## Ag2RhMg6(0001) surface in P-3m1, 8.7 Å thick
vdW-DF results
remark: doubtful
electronic DOS in a window of about ±0.2 eV centered on the Fermi energy: 0.474 states/eV per atom

## TiZrB4(11-20) surface in P6/mmm, 9.3 Å thick
DFT-LDA results
electronic DOS in a window of about ±0.2 eV centered on the Fermi energy: 0.483 states/eV per atom

## CuO2Br(11-20) surface in R-3m, 4.7 Å thick
GGA-PBEsol results
electronic DOS in a window of about ±0.2 eV centered on the Fermi energy: 0.767 states/eV per atom
spin polarization near E_F: -1.44 %
max. atomic spin moment m_s: 0.181 μ_B

## PbLu2Cl2 in R-3m, two-dimensional structure, layer number N = 1
TM results
electronic DOS in a window of about ±0.2 eV centered on the Fermi energy: 0.215 states/eV per atom

## NbW2Mo4 in Fmmm, (110) surface, 6.4 Å film
HSE06 hybrid DFT results
electronic DOS in a window of about ±0.2 eV centered on the Fermi energy: 0.644 states/eV per atom

## Cr2AlC (chromium aluminum carbide) in R-3m, (11-20) face, 8.4 Å thick
r2SCAN meta-GGA results
electronic DOS in a window of about ±0.2 eV centered on the Fermi energy: 0.430 states/eV per atom
spin polarization near E_F: 41.73 %
max. atomic spin moment m_s: 2.721 μ_B

## GdSi (gadolinium monosilicide), thin (010)-oriented layer, thickness ~8 Å, La replacing the outermost Gd atoms
HISS results
electronic DOS in a window of about ±0.2 eV centered on the Fermi energy: 0.308 states/eV per atom
spin polarization near E_F: 28.83 %
max. atomic spin moment m_s: 7.353 μ_B

## Sc3Co2Si4 in C2/m, (010) surface, 7.8 Å film
DFT-LDA results
electronic DOS in a window of about ±0.2 eV centered on the Fermi energy: 0.916 states/eV per atom